Simulation summary

Task: estimate the PW6B95-D3(BJ)//ωB97X-D3(BJ) result for the product complex of the gas-phase ligand exchange Nb((CH3)3CN)(N(CH3)2)3 + SiH(CH3)3 → NbH((CH3)3CN)(N(CH3)2)2 + Si(CH3)3(N(CH3)2) (singlet state) (remark: not checked against measurements).
Answer: H − H(separated reactants) at 298 K -2.0 kJ mol⁻¹